Simulation summary

Within r2SCAN, Br substituting for O (6-fold site) in tetragonal SrTiO3 in I4/mcm (1 in 24) is found to have a lattice constant a of 5.524 Å, a lattice constant c of 8.174 Å, a mean distance from the doped site to its 2 nearest neighbours of 2.434 Å and a change in volume per atom of 4.653 %. monoclinic ordered PbS₀.₇₅Se₀.₂₅ in P2/m was studied in r2SCAN+rVV10, where its lattice constant a equals 8.476 Å, its lattice constant b equals 5.992 Å and its lattice constant c equals 9.477 Å. A Li-for-Cu substitution (LiCu) (site 2 of 2) in tetragonal PtCu₃ in I4/mmm (1 in 24) was studied in r2SCAN, where its lattice constant a equals 3.726 Å, its lattice constant c equals 7.216 Å, its mean distance from the doped site to its 12 nearest neighbours equals 2.610 Å and its change in volume per atom equals -0.077 %. Within r2SCAN, Ca2Ag5Zn5 in Pmmm is found to have a lattice constant a of 4.470 Å, a lattice constant b of 5.309 Å and a lattice constant c of 9.498 Å. A P-for-S substitution (PS) in tetragonal Mg₂AgGaS₄ in I4̄2m (1 in 16) was studied in r2SCAN, where its lattice constant a equals 5.742 Å, its lattice constant c equals 10.74 Å, its mean distance from the doped site to its 4 nearest neighbours equals 2.453 Å and its change in volume per atom equals 0.458 %. An Au-for-Pd substitution (AuPd) in monoclinic Cs₂PdSb₂ in C2/c (1 in 6) was studied in r2SCAN, where its lattice constant a equals 7.682 Å, its lattice constant b equals 15.26 Å, its lattice constant c equals 6.840 Å, its mean distance from the doped site to its 4 nearest neighbours equals 2.757 Å and its change in volume per atom equals 0.023 %. An Os-for-Ir substitution (OsIr) in cubic TaIrSi in F4̄3m (1 in 16) was studied in r2SCAN, where its lattice constant a equals 5.919 Å, its mean distance from the doped site to its 8 nearest neighbours equals 2.545 Å and its change in volume per atom equals 0.071 %. Within HSE06, cubic Rb₂PoBr₆ in Fm3̄m is found to have a lattice constant a of 11.10 Å, a density of 4.169 g/cm³, a mean distance to the nearest neighbour of 3.015 Å and a shortest distance between two atoms of 2.755 Å. trigonal Mg₃CuAl₃Ge₂ in P31m was studied in r2SCAN, where its lattice constant a equals 6.671 Å and its lattice constant c equals 4.023 Å. In4Ga3AlSe8 in P-42m was studied in r2SCAN, where its lattice constant a equals 8.228 Å and its lattice constant c equals 6.089 Å. Within r2SCAN, Co substituting for Pd in FePd2Ni7 in P2/m (1 in 6) is found to have a lattice constant a of 6.189 Å, a lattice constant b of 2.566 Å, a lattice constant c of 7.498 Å, a mean distance from the doped site to its 12 nearest neighbours of 2.535 Å and a change in volume per atom of -1.379 %. Within r2SCAN, a Fe-for-Pt substitution (FePt) in tetragonal YPt₂Cu in P4/mmm (1 in 16) is found to have a lattice constant a of 4.111 Å, a lattice constant c of 3.945 Å, a mean distance from the doped site to its 12 nearest neighbours of 2.853 Å and a change in volume per atom of -0.123 %.